According to r2SCAN meta-GGA, a Zn atom (bonded to 4 O; 2.95 Å from the defect) at an O vacancy holding one H (charge +1; as H on metal; the missing O was bonded to 1 In, 1 Ga and 2 Zn; nearest metals Zn at 1.8 Å, In at 2.2 Å, Zn at 2.3 Å, Zn at 3.0 Å and Ga at 3.1 Å) in a-InGaZnO<sub>4</sub> (cooling rate 3 K/ps) (remark: not checked against measurements; a learned potential made the glass; without the cell's charged background, about 0.2 eV higher per unit of positive charge; with the core hole its sign may differ) has an initial-state Zn 1s binding energy relative to the average for zinc in the defect-free film of 0.21 eV and an initial-state ΔBE(Zn 1s) vs. the same atom without the defect of 0.00 eV.